Computed values

compound; space group; functional; shear modulus [GPa]; Young's modulus [GPa]; Poisson ratio; density [g/cm³]; hydrostatic bulk modulus [GPa]; universal anisotropy index
Mg5WRh6; Immm; DFT-r2SCAN; 77.0; 196; 0.27; 8.65; 145; 0.12
MgMo2O4; Fd-3m; r2SCAN+U; 42.9; 118; 0.38; 5.49; 158; 0.00
hexagonal Ag6Al4Sr; P-6m2, no. 187; DFT-r2SCAN; 27.1; 73.0; 0.35; 6.68; 80.0; 0.37
Ba2Mg3; Fdd2; DFT-r2SCAN; 6.6; 17.7; 0.34; 2.92; 18.1; 1.1
orthorhombic Ir2TaZr; Amm2, no. 38; DFT-r2SCAN; 75.1; 204; 0.36; 15.8; 231; 2.6
orthorhombic Gd3Zn11; Immm, no. 71; DFT-r2SCAN; 39.8; 103; 0.29; 7.98; 81.9; 1.3
monoclinic F2Na9O20Si4U3; P2/m, no. 10; r2SCAN+U; 36.4; 93.2; 0.28; 4.53; 68.8; 0.46
MgMnP2O7; P-1; r2SCAN+U; 59.2; 153; 0.29; 3.47; 119; 0.79
orthorhombic BCuIr; Fdd2, no. 43; DFT-r2SCAN; 71.9; 193; 0.34; 12.6; 198; 0.71
monoclinic Au2La3Ni2; C2/m, no. 12; DFT-r2SCAN; 18.6; 51.3; 0.38; 9.19; 72.1; 0.55
monoclinic BaGe3K4O9; C2, no. 5; DFT-r2SCAN; 24.7; 63.7; 0.29; 3.70; 50.0; 0.13
LiCaCrF6; P-31c; r2SCAN+U; 34.0; 87.8; 0.29; 3.23; 70.7; 1.1